DFT results

rhombohedral Ni₄CuSe₅ (No. 160) by r2SCAN+rVV10 -> E_form -0.3 eV atom⁻¹
triclinic CoFeC₂N₆H₁₂S₄ (No. 1) by r2SCAN+rVV10 -> E_form -0.3 eV atom⁻¹
monoclinic MoTeSe (No. 8) by hybrid DFT (HSE06) -> calculated smallest valence-to-conduction band separation at the same k-point 1.56 eV
orthorhombic Mn₃B₄ (No. 71), (141) surface plane by DFT (r2SCAN) -> surface formation energy 2.4 J/m²